Computed values

| Formula | Space group | System | Functional | Remark | Workfunction [eV] |
|---|---|---|---|---|---|
| NbRuGe(11-20) slab | P-6m2 | t<sub>film</sub> = 6.4 Å | r²SCAN+D3(BJ)+SOC | - | 4.50 |
| Ta<sub>2</sub>Mo<sub>3</sub>(0001) slab | R-3m | t<sub>film</sub> = 9.3 Å | HSE12s | - | 3.75 |
| TiPt<sub>2</sub>Al(110) slab | P4/mmm | t<sub>film</sub> = 4.0 Å | DFT (r2SCAN) | - | 4.56 |
| Ni4Zn3Ge | I4/mmm | (100) surface, 7.7 Å film | DFT (r2SCAN) | - | 4.67 |
| FeRh<sub>2</sub>Al<sub>8</sub> | - | thin (001)-oriented layer, thickness ≈ 11 Å, indices referred to the ordered cell, Ga substituted for the outermost Al | hybrid DFT (HSE06) | doubtful | 4.50 |
| ScFeSi | - | thin (100)-oriented layer, ~10 Å thick, indexed on the ordered crystal's axes | SOGGA | - | 4.24 |
| Ag2CuInS4 | I-4 | (100) surface, 14.0 Å film | r²SCAN+D3(BJ)-ATM | - | 5.46 |
| Cs<sub>3</sub>Rb<sub>3</sub>Bi<sub>2</sub> | - | thin (11-20)-oriented layer, approximately 10 Å thick, with K on the outermost Cs sites | vdW-DF3-opt2 | - | 2.81 |
| BaCuGa<sub>2</sub>(110) slab | Cmcm | t<sub>film</sub> = 7.8 Å | SOGGA | - | 3.85 |
| CoCu<sub>2</sub>Al<sub>4</sub> | - | thin (100)-oriented layer, thickness ≈ 12 Å, indices referred to the ordered cell, Sn substituted for the outermost Al | optB88-vdW | - | 4.24 |
| Pt<sub>5</sub>Ni | - | thin (010)-oriented layer, roughly 12 angstroms thick | optB86b-vdW | - | 5.83 |
| beta-RbCO<sub>2</sub>(010) slab | - | t<sub>film</sub> = 11.3 Å | DFT-PBEsol | - | 3.85 |